DFT results

formula; system; method; remark; net μ_spin per cell [Bohr magnetons]
cubic Laves phase UIr2; point defect Zr_U, site fraction 1/8; HISS; doubtful; 16.02